## AsF3 [P213], no spin
r2SCAN+rVV10 results
volume: 17.8 Å³/atom

## Sc2W4C3 [C2/m], NSP calculation
r2SCAN results
volume: 13.3 Å³/atom

## FeMoF6 [P2/c]
r2SCAN+U results
volume: 13.3 Å³/atom

## Na2MgMoO4 [Pmn2_1]
r2SCAN+U results
volume: 12.8 Å³/atom

## Ni2O(SO4)2·9H2O [P1]
r2SCAN+rVV10 results
volume: 8.3 Å³/atom

## MgMn4Ge3 [Ama2]
r2SCAN results
volume: 15.1 Å³/atom

## LaF [P-3m1]
r2SCAN results
volume: 23.5 Å³/atom

## ThFe2B2 [I4/mmm]
r2SCAN results
volume: 13.0 Å³/atom